Calculated properties

Calculations on ZrCp(NMe2)3 adsorbed on Si0.5Ge0.5(100)-(2×1), with one H on each dimer atom (molecular adsorbate, areal density 0.82 nm⁻²) with r2SCAN+rVV10 (remark: not checked against measurements; one random arrangement of the alloy) yield an adsorbate binding energy Eb (more negative = stronger binding) of -0.70 eV. Calculations on N adatom on Si-terminated NbSi2(10-12) with rev-vdW-DF2 (remark: the surface itself rearranges) yield a minimum adsorbate–surface N–Si distance of 1.75 Å and a minimum adsorbate–surface N–Nb distance of 1.99 Å. Calculations on aqueous-phase [RuF(OH)2(H2O)3] (octahedral, spin multiplicity 2) with ωB97M-V/SMD//B3LYP-D4 with 12 explicit outer waters yield a total IAO charge on the outer water molecules of 0.07 e. Calculations on the gas-phase ion-pair formation e⁻ + ZnF → Zn⁺ + F⁻ + e⁻ with PBE0-D3(BJ)//ωB97X-D3(BJ) (remark: not checked against measurements) yield an Eth (thermochemical, 0 K) of 8.97 eV. Calculations on an O atom (bonded to 3 In and 1 Zn at 2.10 to 2.49 Å) in amorphous In-Ga-Zn oxide (In:Ga:Zn = 3:1:2) (defect-free, quenched sample 3) with HSE06 on r2SCAN geometries (remark: such values missed their lab check; a learned potential made the glass) yield a C_Q(¹⁷O) of 4.00 MHz. Calculations on a C atom (bonded to H, N and C; one of 2 alike) of intact adsorbed pyridine on a-Si3N4 with 4.3 NH2/nm² and 4.3 NH/nm² (adsorbate coverage of 0.86 per nm²) with r2SCAN+rVV10 (remark: one small patch, and a learned potential made the glass; the surface is metastable, as it has a lower form) yield a C–H bond length of 1.08 Å, a C–N bond length of 1.34 Å, a C–C bond length of 1.39 Å and a z − z(top heavy atom of the adsorbate-free surface) of 0.2 Å. Calculations on the etch step (*Si)SiCl3 + *Si-Cl → *Si-*Si + SiCl4(g) (SiCl4 leaving, with a neighbour's Cl; once the site has reacted with 2 Cl2) on silicon (100)-(2×1) with a single chlorine on each dimer atom (1.18 nm^2 surface supercell) with HSE06-D3(BJ)//r2SCAN+rVV10 (remark: r2SCAN+rVV10 missed its lab check on desorption; includes the strain of a crowded layer) yield an overall reaction energy to the desorbed products of -0.23 eV. With r2SCAN meta-GGA, we obtain for an O atom (bonded to 2 In and 2 Ga; to 2 In and 1 Ga without the defect; 3.14 Å from the defect) at an O vacancy holding one H (charge -1; as H on metal; the missing O was bonded to 2 In, 1 Ga and 1 Zn; nearest metals Ga at 2.1 Å, In at 2.1 Å, Zn at 2.4 Å, In at 2.5 Å and In at 3.6 Å) in amorphous oxide with a metal composition of In:Ga:Zn = 3:2:1 (remark: not checked against measurements; a learned potential made the glass; metals trap two of the electrons, and in HSE06 such forms are almost never as stable as charge +1; includes a lasting rearrangement of the glass; without the cell's charged background, about 0.2 eV higher per unit of positive charge; with the core hole its sign may differ) an O 1s XPS binding energy shift (initial-state approximation) referenced to the mean of all O sites in the defect-free film of -0.14 eV and an initial-state O 1s core-level binding energy shift relative to the same atom in the defect-free structure of 0.20 eV. Calculations on AlH2(acac) adsorbed on Mo(110) (acac: acetylacetonate) with rev-vdW-DF2 (remark: some starts fell apart, so it may be short-lived) yield a change in zero-point vibrational energy (ZPVE) upon adsorption of -0.08 eV, a net QTAIM charge on the adsorbate of -1.53 e, a ΔΦ upon adsorption (1 adsorbate per 1.12 nm²) of -0.50 eV and a highest harmonic wavenumber of the adsorbate of 3039 cm^-1. Calculations on an O atom (bonded to 4 In; 3.84 Å from the defect) at interstitial H (charge -1; as a hydroxyl; nearest metals In at 2.4 Å, In at 2.5 Å, In at 2.6 Å, Ga at 2.9 Å and In at 2.9 Å) in amorphous In-Ga oxide (In:Ga = 3:1) with r2SCAN meta-GGA (remark: not checked against measurements; a learned potential made the glass; it may ionize in a larger cell; metals trap two of the electrons, and in HSE06 such forms are almost never as stable as charge +1; without the cell's charged background, about 0.2 eV higher per unit of positive charge; with the core hole its sign may differ) yield an O 1s XPS binding energy shift (initial-state approximation) referenced to the mean of all O sites in the defect-free film of -0.29 eV and an initial-state O 1s core-level binding energy shift relative to the same atom in the defect-free structure of -0.06 eV. Calculations on a Zn atom (bonded to 4 O; 2.93 Å from the defect) at an O vacancy (charge +2; the missing O was bonded to 3 Ga; nearest metals Ga at 2.3 Å, Ga at 2.6 Å, Ga at 2.8 Å, Ga at 2.8 Å and Zn at 2.9 Å) in amorphous oxide with a metal composition of In:Ga:Zn = 1:3:2 with r2SCAN meta-GGA (remark: not checked against measurements; a learned potential made the glass; without the cell's charged background, about 0.2 eV higher per unit of positive charge; with the core hole its sign may differ) yield a Zn 1s XPS binding energy shift (initial-state approximation) referenced to the mean of all Zn sites in the defect-free film of 0.09 eV and an initial-state Zn 1s core-level binding energy shift relative to the same atom in the defect-free structure of 0.13 eV. With r2SCAN + T-matrix and Boltzmann transport, we obtain for Si-site vanadium in 4H-SiC [P63mc] (4H structure, k site of the Si sublattice, defect charge -1, 2 unpaired spins, 1E20 defects/cm3, scattering by free electrons and holes omitted, mean over crystal directions) (remark: this method missed its lab check on dopants that give free carriers; the defect's scattering is probably a little low; leaves out scattering by the defect's spin or reorientation) a lattice thermal conductivity at 300 K with a boundary scattering length of 20 nm of 25.9 W m-1 K-1, a lattice thermal conductivity at 300 K with a boundary scattering length of 100 nm of 56.5 W m-1 K-1 and a lattice thermal conductivity at 300 K with a boundary scattering length of 1000 nm of 105 W m-1 K-1. Calculations on Cl interstitial in amorphous In-Zn-O (In:Zn = 1:2) (at a site where it rests at charge -1 as a chloride ion, with Cl bonded to In at 2.64 Å, Zn at 2.82 Å, In at 2.89 Å, Fermi level at the conduction band minimum, against ½Cl2) with HSE06 (relaxed in HSE06) (remark: a learned potential made the glass; not checked against measurements; one site in one model) yield an E_form, charge state -1 of -0.69 eV. Calculations on the reaction AlCpCl* → Al(Cp)* + Cl* on Al/Ni-terminated NiAl(110) with optB88-vdW//rev-vdW-DF2 (remark: this method puts whole depositions too far uphill) yield a reaction energy relative to isolated adsorbed species, without coadsorbate interactions of 0.13 eV. With r2SCAN+rVV10, we obtain for Cl substitutional at the Se site of freestanding single-layer 1T-HfSe2 (remark: depends on the cell's size; a lower bound, as the guest's own compounds aren't counted; not checked against measurements) an E_f (q = 0, Hf-rich, μ_Cl from Cl2 gas) of -2.77 eV and an E_f (q = 0, Se-rich, μ_Cl from Cl2 gas) of -0.57 eV. With r2SCAN+rVV10, we obtain for one CH4 molecule in a-Si4O5N2 (at rest in the lowest-energy site of one cell, centered 2.53 Å from the nearest atom of the pristine glass, shortest contact H–O 2.20 Å) (remark: a learned potential made the glass) a 7th highest harmonic normal-mode frequency of the gas species with the glass network fixed of 1330 cm^-1, a 8th highest harmonic normal-mode frequency of the gas species with the glass network fixed of 1320 cm^-1, a 9th highest harmonic normal-mode frequency of the gas species with the glass network fixed of 1310 cm^-1, a 10th highest harmonic normal-mode frequency of the gas species with the glass network fixed of 370 cm^-1, a 11th highest harmonic normal-mode frequency of the gas species with the glass network fixed of 310 cm^-1 and a 12th highest harmonic normal-mode frequency of the gas species with the glass network fixed of 280 cm^-1. Calculations on the elementary step Al(CH3)3* → Al(CH3)2* + CH3* on Ru(0001) at an Al precoverage of 13.8 nm⁻² (cell cross-section 1.02 nm^2) with harmonic transition-state theory on rev-vdW-DF2 (remark: this method missed its lab check on clean surfaces' barriers; the surface itself rearranges; may be too fast, as any rise to the separated fragments isn't counted) yield a base-10 logarithm of the reactive sticking coefficient at 300 °C of -0.6. Calculations on Ru2Al3 [I4/mmm] (Os2Al3 structure, under uniaxial tensile stress along [100]) with RPBE yield a true tensile stress at 1% strain of 2.31 GPa, a true tensile stress at 2.5% strain of 5.55 GPa, a true tensile stress at 5% strain of 10.4 GPa, a true tensile stress at 7.5% strain of 14.5 GPa, a true tensile stress at 10% strain of 17.8 GPa and a true tensile stress at 11.2% strain of 18.7 GPa. Calculations on isolated W atom on a suspended pristine 1H-MoS2 monolayer with HSE06+rVV10 on r2SCAN+rVV10 geometries (remark: not checked against measurements; a trap on the path costs more to leave; assumes that the spin changes freely) yield an energy barrier for passing through the monolayer from the landing site of 1.10 eV. Calculations on monoclinic (P21/c) ZrO2 with Ba on 3.12% of the cation sites and compensating vacancies on 1.56% of the O sites (clamped to the polar phase's (001) plane at -3% biaxial strain, in its own lowest orientation, one quasi-random Zr31BaO63 cell) with DFT-LDA (remark: not checked against measurements) yield a shortest pseudocubic lattice parameter of 4.867 Å, an intermediate pseudocubic lattice constant of 5.075 Å and a longest pseudocubic lattice constant of 5.367 Å. Calculations on interstitial Fe in α-quartz SiO2 [P3221] (charge +1, spin 3/2, about C2 symmetry, nucleus: O with 2 Si at 1.61 to 1.63 Å, 2.95 Å from the atom with the most spin, mean of 2 alike) with r2SCAN on HSE06 geometries yield an eQV_zz/h at the ¹⁷O nucleus of -5.17 MHz and a site spin magnetisation (Voronoi-cell integration) of 0.000 electrons. Calculations on the reaction Y(hfac)3* → Y vacancy + Y(hfac)3(g) at a top Y atom (originally bonded to 3 O and 3 F) on Y2O3(111) (bixbyite, Ia-3, fluorinated surface, 3.1 F/nm²) (1.94 nm^2 surface supercell) with RPBE//r2SCAN+rVV10 (remark: not checked against measurements; a state may be metastable) yield a ΔE_des of the etch product of -0.10 eV. Calculations on L21 LaAg2In (DFT-r2SCAN optimised crystal structure) with r2SCAN + spin-orbit coupling (remark: the lattice has imaginary phonons at 295 K in one or more functionals) yield a ρλ at constant λ of 19.0 ×10⁻¹⁶ Ω m². Calculations on Al-site Ca in α-Al2O3 [R-3c] (lowest-energy structure taken separately for each charge) with HSE06 hybrid DFT (remark: the supercell may bias an open shell's anisotropy; not checked against measurements) yield an ε(0/-1) − E_VBM at ΔV/V = -1.5% (hydrostatic) of 0.991 eV, an ε(0/-1) − E_VBM at ΔV/V = +1.5% (hydrostatic) of 0.997 eV, a (0/-1) charge transition level above the VBM at -2% biaxial strain in the (001) plane of 1.018 eV, a (0/-1) charge transition level above the VBM at +2% biaxial strain in the (001) plane of 0.769 eV, a defect level E(0/-1) − Ev in the most stable orientation, uniaxially stressed along [100] to -1% strain of 1.016 eV and a defect level E(0/-1) − Ev in the most stable orientation, uniaxially stressed along [100] to +1% strain of 0.985 eV.